{"formula": "low-density non-crystalline InGaZnO₄ (mass density 4.75 g/cm³)", "case": "O atom (bonded to 1 In and 3 Zn; 3.19 Å from the defect) at an O vacancy holding one H (charge -1; as H on metal; the missing O was bonded to 2 In and 1 Ga; nearest metals Ga at 1.9 Å, In at 2.0 Å, In at 2.2 Å, Zn at 3.3 Å and Zn at 3.4 Å)", "xc": "LAK on r2SCAN geometries", "remark": "such values missed their lab check; a learned potential made the glass; the structure isn't a minimum in HSE06; metals trap two of the electrons, and in HSE06 such forms are almost never as stable as charge +1", "NQCC C_Q for ¹⁷O [MHz]": 2.75}